First-principles data

NaC₈ in Fddd was studied in PET-OMAD-S (machine-learned potential), where its atomic volume equals 10.7 Å³/atom.

GeSc₂Te₄ in Cmme was studied in SevenNet-0 (machine-learned potential), where its atomic volume equals 29.7 Å³/atom.